Computed values

The (111) surface of L12 MnNi3 (space group Pm-3m) (6.2 Å film) was studied in GGA-PBE, where its electronic density of states near the Fermi level (within about 0.2 eV) equals 1.251 states/eV per atom, its near-E$_F$ spin polarization equals -33.83 % and its maximum local spin moment equals 3.559 Bohr magnetons.